With HSE06 ΔSCF on r²SCAN geometries, we obtain for Al on Si's site next to Bi on Si's site in diamond cubic Si in Fd-3m (charge 0, atom: Bi with 3 Si at 2.61 Å and 1 Al at 2.66 Å, part of the defect) (remark: such values missed their lab check, which had only other elements; one k-point can split like atoms by about 0.3 eV; the frozen core may make Bi's shifts too large) a Bi 4f binding energy minus that of bismuth substituting for silicon in charge state +1 of -0.62 eV.